Simulation summary

| Crystal | Space group | System | Method | Remark | Result |
|---|---|---|---|---|---|
| clean Ru(0001) | - | ordered monolayer of the amine C10H6F17N (R-NH2 → RNH2*, R = 1H,1H,2H,2H-perfluorodecyl), packing density 2.65 molecules/nm², 1 per supercell | rev-vdW-DF2 | this kind of calculation missed its lab check; such changes were mostly too negative | ΔΦ -1.29 eV |
| the gas-phase ion-pair formation e⁻ + Pt(CO)2(NCMe) → Pt(CO)(NCMe)⁻ (rearranged) + CO⁺ + e⁻ | - | NCMe: acetonitrile | B2GP-PLYP-D3(BJ)//ωB97X-D3(BJ) | not checked against measurements | thermodynamic energy threshold E_thr at 0 K 14.25 eV |
| Ge-Ge bond cleavage in Ge(GeH3)(OH)F-GeH3 (a cluster model of germanium) by HF2⁻ in aqueous solution | - | microsolvated by 3 extra waters, 1 mol/L etchant, associative route | ωB97M-V/SMD//B3LYP-D4 | this method missed its lab check | electronic complexation energy (reactant complex minus separated reactants) -38.3 kJ/mol; electronic energy of intermediate 1 (adduct) referenced to the infinitely separated reactants -48.0 kJ/mol; ΔE_el(separated reactants → IM2, bond broken and new group on the central atom) 55.9 kJ/mol; TS3 electronic energy (H transfer, vs. free reactants) 67.8 kJ/mol; electronic energy ΔE of the product complex referenced to the free reactants -68.8 kJ/mol |
| t-Hf0.5Zr0.5O2:Ag (P42/nmc) with 6.25% Ag on the cation sublattice and 4.69% charge-compensating V_O on the O sublattice | - | zero pressure, one Hf15Zr15Ag2O61 SQS | r²SCAN+rVV10 | the tetragonal cell is distorted, and is tetragonal only on average | Ag effective coordination number 5.6; mean bond length of silver atoms 2.437 Å; Hf effective coordination number 6.5; mean bond length of hafnium atoms 2.124 Å; Zr effective coordination number 6.6; mean bond length of zirconium atoms 2.148 Å |
| reaction Cu(dmap)* + H* → Cu* + Hdmap* on Al/Cu-terminated θ-CuAl2(101) | - | Hdmap: 1-dimethylamino-2-propanol, dmap: 1-dimethylamino-2-propoxide | harmonic transition-state theory on optB88-vdW//rev-vdW-DF2 | the same calculation in rev-vdW-DF2 missed its lab check on barriers; the surface itself rearranges; only an estimate, as no saddle converged | log₁₀(k_1/s⁻¹), forward step, per site with θ = 1 for each adsorbed reactant, T = 200 °C -1.5; log₁₀(k_1/s⁻¹), forward step, per site with θ = 1 for each adsorbed reactant, T = 300 °C 1.2; log₁₀(k_1/s⁻¹), forward step, per site with θ = 1 for each adsorbed reactant, T = 400 °C 3.1; lg(k_rev/s⁻¹) at 300 °C, site-normalised, unit coverages 9.0 |
| GaN(0001), with three F for every four top Ga atoms, after replacing 5.7 N per nm² by 3 F each | - | 1.05 nm² cell | r²SCAN+rVV10 | a rebuilt layer, which a real surface needn't reach; from a provisional projection; the polar slab has an unscreened field | mean ICOHP of the intact back bonds to F before the modification (lifted surface Ga bonded to 3 F of the added atoms) -2.51 eV; mean ICOHP of the intact back bonds to F after the modification (lifted surface Ga bonded to 3 F of the added atoms) -4.39 eV |
| gas-phase dissociative ionization e⁻ + Ru(acac)2(cod) → Ru(acac)2⁺ + cod + 2 e⁻ | - | acac: acetylacetonato, cod: 1,5-cyclooctadiene | B2GP-PLYP-D3(BJ)//ωB97X-D3(BJ) | not checked against measurements | thermodynamic energy threshold E_thr at 0 K 8.99 eV |
| rutile GeO2 | P42/mnm | Al on Ge's site next to a vacancy of O, charge 0, spin 1/2, about C2v symmetry, nucleus: O with 3 Ge at 1.87 to 1.91 Å, 1.88 Å from the atom with the most spin, mean of 2 alike | HSE06 | this charge is never the stable one | principal component of A(¹⁷O) with the smallest absolute value -20.4 MHz; ¹⁷O A-tensor eigenvalue of intermediate magnitude -20.5 MHz; oxygen-17 hyperfine interaction tensor eigenvalue farthest from zero -32.8 MHz; core-polarization contribution to the ¹⁷O isotropic hyperfine coupling constant 2.85 MHz |
| gas-phase reaction WF6 + SiCl(OSiH3)3 → WClF5 + SiF(OSiH3)3 | - | second reactant: a molecular model of a chloride; surface modeled: silica | transition-state theory with Eckart tunneling on r²SCAN-D4//ωB97X-D3(BJ) | not checked against measurements | log₁₀[k_∞(100 °C)/(cm³ molec⁻¹ s⁻¹)] -32.8; log₁₀[k_∞(200 °C)/(cm³ molec⁻¹ s⁻¹)] -29.2; log₁₀[k_∞(300 °C)/(cm³ molec⁻¹ s⁻¹)] -26.9; log₁₀[k_∞(400 °C)/(cm³ molec⁻¹ s⁻¹)] -25.2 |
| amorphous multicomponent oxide with In, Ga and Zn cations in a mole ratio of 4:1:1 | - | In atom (bonded to 6 O at 2.08 to 2.27 Å), quenched, defect-free, sample ID 6 | HSE06 on r²SCAN geometries | such values missed their lab check, which had only other elements; a learned potential made the glass | indium-115 quadrupolar coupling C_Q -131 MHz |
| AlH2Cl(ads) → AlH2(ads) + Cl(ads) on Al-terminated Ni2Al3(10-11) | - | - | harmonic transition-state theory on r²SCAN+rVV10//rev-vdW-DF2 | the same calculation in rev-vdW-DF2 missed its lab check on barriers | log10 of the rate constant of the forward reaction in s⁻¹ at 200 °C 11.2; log10 of the rate constant of the forward reaction in s⁻¹ at 300 °C 11.4; log10 of the rate constant of the forward reaction in s⁻¹ at 400 °C 11.6; lg(k_rev/s⁻¹) at 300 °C, site-normalised, unit coverages 9.9; common logarithm of the reaction probability per molecule striking the surface from the gas at 300 °C 0.0 |
| amorphous In-Ga oxide (In:Ga = 2:1) | - | O atom (bonded to 3 In; 3.86 Å from the defect) at an O vacancy with one H 4.1 Å away (charge -1; as H on metal; the missing O was bonded to 1 In and 2 Ga; the metals nearest to the vacant site are In at 1.6 Å, In at 1.6 Å, In at 2.9 Å, In at 3.2 Å and Ga at 3.5 Å) | r2SCAN | not checked against measurements; a learned potential made the glass; metals trap two of the electrons, and in HSE06 such forms are almost never as stable as charge +1; without the cell's charged background, about 0.2 eV higher per unit of positive charge; with the core hole its sign may differ | initial-state contribution to the O 1s binding energy shift from the average over O atoms in the defect-free film -0.46 eV; initial-state O 1s core-level binding energy shift relative to the same atom in the defect-free structure -0.16 eV |
| the gas-phase dissociative ionization e⁻ + nacnac → CH3NC(CH3)CHC(CH3)N⁺ (rearranged) + CH3 + 2 e⁻ | - | parent molecule: the neutral radical of the N,N'-dimethyl-2,4-pentanediiminato ligand | CCSD(T)//ωB97X-D3(BJ) | not checked against measurements | thermodynamic energy threshold E_thr at 0 K 8.49 eV |
| (OH + H)/Si(100)-(2×1) with one pair on every dimer and all pairs oriented alike along the row | - | band of the bend of OH bonded to Si (mixed with the Si-O stretch of OH bonded to Si; motion of the slab's own bonds; 4 modes per cell), in-plane cell area of 1.2 nm² | PBEsol | not checked against measurements; rough, from few k-points | infrared band strength per cell, summed over the two in-plane axes 450 km/mol |
| aluminium nitride (AlN) | - | (Si_Al + V_Al) complex, charge -2, C1 symmetry, local vibrational mode: the only one, mainly a stretch of N-Si | r2SCAN | - | Δω_harm (²⁸Si→³⁰Si at defect Si) -6.9 cm⁻¹; isotopic shift in harmonic frequency on replacing ¹⁴N with ¹⁵N at a site 1.68 Å from the defect's Si -22.2 cm⁻¹ |
| polar orthorhombic (Pca21) HfO2 with Ti on 12.5% of the cation sites | - | clamped to the polar phase's (001) plane at -2% biaxial strain, in its own lowest orientation, one quasi-random Hf28Ti4O64 cell | HSE06 on r²SCAN+rVV10 geometries | not checked against measurements | HOMO energy relative to the polar Pca2_1 film, anion-aligned -0.08 eV; conduction band minimum relative to that of the polar Pca21 film (aligned at the anions) -0.09 eV |
| the aqueous half-reaction [WO2F2(H2O)2] + H⁺ + e⁻ ⇌ [WOF2(OH)(H2O)2] | - | - | ωB97M-V/SMD//B3LYP-D4 with no outer waters | this method missed its lab check; the method's mean absolute error on like measurements is 0.49 V | E⁰ vs. standard hydrogen electrode -0.43 V |
| an O vacancy near the interface of amorphous HfO2 on monolayer WS2 | - | 1.6 Å into the amorphous HfO2 from interface 2, at a site bonded to 3 Hf, Fermi level at the VBM of monolayer WS2, against O2 molecules | HISS | one site in one model; not checked against measurements | E_f (q = 0) 6.07 eV |
| Cl loss from WO2Cl2* to give WO2Cl* and Cl* on the Si-terminated (112) facet of tetragonal-phase WSi2 already carrying 12.9 O adatoms per nm² | - | in-plane cell area 1.24 nm² | r²SCAN+rVV10//rev-vdW-DF2 | the same calculation in rev-vdW-DF2 missed its lab check on clean surfaces' barriers; the surface itself rearranges; may include a further rebuilding of the surface; it binds differently on the clean surface | ΔE_a,app (covered − clean), with gas-phase reference states 2.33 eV |
| bare hexagonal La2O3(0001) | - | reaction La* + TiF4(g) → [1 Ti in La's place, with 1 F adsorbed]* + LaF3(g) at a top La atom (originally bonded to 6 O), 1.20 nm² cell | ωB97M-V//r²SCAN+rVV10 | not checked against measurements | ΔE of the conversion reaction 0.30 eV |
| tin-doped Hf0.5Zr0.5O2 in the polar Pca2_1 phase, Sn on 6.25% of cation sites | - | Hf15Zr15Sn2O64 SQS (one configuration), (001) film strained biaxially by +2%, collective polarization reversal, anions crossing the cation planes, Pbcm-mediated | r²SCAN+rVV10 | - | mean anion displacement between the two polarization states, relative to the cations 0.763 Å; Z* of an anion averaged over its travel -2.09 e |
| platinum (Pt) | Fm-3m | substitutional P solute on the Pt site at a coherent (111) twin boundary | r2SCAN | not checked against measurements; a lower structure may be missing | segregation energy at the site closest to the fault plane (negative = bound) -0.453 eV |
| titanium disilicide (TiSi2) | Cmcm | Pd diffusion via vacancies, Si-site substitution plus Si vacancy, a < c < b cell convention | optB86b-vdW on r²SCAN geometries | not checked against measurements | impurity–vacancy binding energy (positive if attractive) -0.20 eV |
| monoclinic HfO2 | P21/c | interstitial W, net spin 0 μB at charge +2 and 1 μB at charge +1 | DD-r²SCAN | a lower electronic state was found; such barriers missed their lab check, and real ones can be far lower | E_b,n (classical, CC diagram, q = +2 before capture) 0.32 eV; Marcus barrier for electron capture in charge state +2 0.15 eV |
| aqueous [Pt(NO3)(OH)(H2O)2] | - | square planar, singlet, ligand bound by 1 O; ligand, in any protonation state: nitrate | ωB97M-V/SMD//B3LYP-D4 with 12 explicit outer waters | - | summed IAO partial charge of the outer waters 0.13 e |
| amorphous In-Ga oxide (In:Ga = 1:5) | - | O atom (neighbours Ga at 1.88 Å (which has 4 O), Ga at 1.90 Å (5 O), Ga at 1.91 Å (5 O)), defect-free, quenched sample 8, 1 eV broadening, energy scale calibrated to ZnO's measured peak | r²SCAN with a full core hole | such values missed their lab check; a learned potential made the glass | oxygen K-edge XAS onset (0.25 Mb cross-section threshold) 533.11 eV; centroid energy of the O K-edge absorption spectrum between 528 and 548 eV 538.39 eV; O K-edge XAS peak position (1st of 3 peaks) 535.4 eV; photon energy of O K-edge absorption peak 2 of 3 538.9 eV; O K-edge absorption peak energy (3rd of 3 peaks) 541.1 eV |
| AlH(CH3)2* → AlH(CH3)* + CH3* on Cl-precovered (6.6 nm⁻²) Al/Co-terminated CoAl(110) | - | in-plane cell area 0.91 nm² | r²SCAN+rVV10//rev-vdW-DF2 | the same calculation in rev-vdW-DF2 missed its lab check on clean surfaces' barriers; a bond is so stretched that an adsorbate may be little more than its pieces; an adsorbed state may be short-lived; the barrier may be too high, as the path starts above the reactants' lowest state; the slab's lower magnetic state isn't used; further bonds break past the saddle | activation barrier for the back reaction starting from separately adsorbed products 0.70 eV |
| gaseous P(OH)(OiPr)2 | - | name: hydroxydiisopropoxyphosphine | G0W0@ωB97X-D3(BJ)//ωB97X-D3(BJ) | - | negative of the energy of occupied level 19 relative to vacuum, counted from the highest, degenerate levels grouped 19.6 eV |
| Si0.5Ge0.5(100)-p(2×2) (clean, asymmetric-dimer model) | - | C atom (bonded to 2 H, O and C) of intact adsorbed EtOH, coverage = 0.82/nm2 | HSE06 ΔSCF on r²SCAN+rVV10 geometries | not checked against measurements; one random arrangement of the alloy; less sure, as electrons probably drifted into a level that the hole pulls down | ΔE_B C 1s (ref. C bonded to 2 H, O and C in gaseous EtOH) -0.18 eV |
| amorphous multicomponent oxide with In, Ga and Zn cations in a mole ratio of 5:1:6 | - | O atom (bonded to 2 In and 2 Zn; 3.49 Å from the defect) at an O vacancy (charge +2; the missing O was bonded to 1 In, 1 Ga and 2 Zn; nearest metals Zn at 1.9 Å, Zn at 2.2 Å, Ga at 2.4 Å, In at 2.6 Å and Zn at 3.1 Å) | r2SCAN | not checked against measurements; a learned potential made the glass; without the cell's charged background, about 0.2 eV higher per unit of positive charge; with the core hole its sign may differ | initial-state contribution to the O 1s binding energy shift from the average over O atoms in the defect-free film -0.34 eV; initial-state O 1s core-level binding energy shift relative to the same atom in the defect-free structure -0.10 eV |
| rearranged configuration of clean monoclinic ZrO2(001) after HF adsorption at 5.6 molecules/nm² | - | removal of one surface atom as ZrF4(g), surface area of 1.07 nm² per cell | RPBE//r²SCAN+rVV10 | not checked against measurements; a rebuilt layer, which a real surface needn't reach; an upper bound | lowest removal energy found among the sites, with any ligands supplied by the surface 2.31 eV |
| CoSi2(111) (bare, Si-Co-Si termination) | - | C atom (bonded to H and 2 C; one of 3 alike) of intact adsorbed NiCp2, coverage = 0.91/nm2 | PBEsol ΔSCF on r²SCAN+rVV10 geometries | its lab check passed, but had no case like this; partly dissociated, with a bond stretched by over 18% | C 1s core-level binding energy relative to E_F (calibrated against one experimental peak) 283.83 eV |